DFT results

According to HSE06, the HfPd2Cu(100) surface [Pmmn] (film thickness 6.8 Å) has a density of states N(E) averaged over approximately EF ± 0.2 eV of 0.240 states/eV per atom.

At the PBEsol level, Sc8Ru2Al [Cm] shows a density of states N(E) averaged over approximately EF ± 0.4 eV of 0.874 states/eV per atom.

At the r²SCAN+rVV10 level, the PdNi4Cu4(100) surface [I4/mmm] (film thickness 7.6 Å) shows a magnetic moment per atom of 0.3 μB per atom.

According to PET-OMat-S (machine-learned potential), Pt substituting for Nb in Ba3SrNb2O9 [P-3m1] (1 in 4) has a substitutional energy of 7.9 eV.